DFT results

Compound & Space group & System & Method & Density of states within about 0.4 eV of the Fermi energy [states/eV per atom] \\
\hline
ZrHf$_2$Se$_4$Te$_2$ & C2/m & antimony-on-selenium substitution (Sb$_\text{Se}$) (next to 2 Hf and 1 Zr), 12.5% Sb doping & DFT (LDA) & 0.322 \\